First-principles data

With HSE06, we obtain for interstitial Co (Co_i) in hexagonal gallium nitride (charge +1, spin 1, about C3v symmetry, nucleus: Ga with 4 N at 1.86 to 2.06 Å and 1 Co at 2.26 Å, 2.26 Å from the atom with the most spin, mean of 3 alike) a quadrupole coupling eQVzz/h of ⁶⁹Ga of -47.4 MHz, a field-gradient asymmetry η of 0.25, a net spin on the atom (in its Voronoi cell) of -0.006 electrons, a net s spin on the atom (in its PAW sphere) of -0.003 electrons, a net p spin on the atom (in its PAW sphere) of -0.003 electrons and a net d spin on the atom (in its PAW sphere) of -0.001 electrons.